Computed values

crystal; symmetry; system; theory; result; measured
monoclinic Mo4O12Rb; #12; spin-restricted; r2SCAN+rVV10; enthalpy of formation -2.17 eV/atom; -
rock-salt CaS; #225; -; evGW0 from PBE; smallest direct gap from eigenvalue self-consistent GW0 5.44 eV; smallest direct gap = 5.34 eV (NaCl type, single crystal, 2 K, direct gap at X point)
La2Rh3IrSi4; Ibam; -; DFT-r2SCAN; "D_calc 8.40 g/cm^3; formation energy with respect to competing phases 1 meV atom⁻¹; cohesive energy 6.13 eV/atom; electronic density of states at the Fermi level N(EF) 0.47 per eV per atom"; -
zinc-blende CoO; -; element: Co; PBEsol+U+V (U and V by linear response); PBEsol+U+V max. site moment 2.47 Bohr magnetons; -
rhombohedral B2GaO6Sc; #148; -; DFT-HSE06; calculated bandgap energy 6.51 eV; -
orthorhombic I4Li2Te; #63; -; r2SCAN+D4; "D_calc 4.08 g/cm^3; formation energy with respect to competing phases 129 meV atom⁻¹"; -
rhombohedral PbRh3S2Tl; #166; -; DFT-r2SCAN; atomic volume 19.0 Å^3/atom; -
CsScI3; P63/mmc; -; rev-vdW-DF2; calculated bandgap energy 0.00 eV; -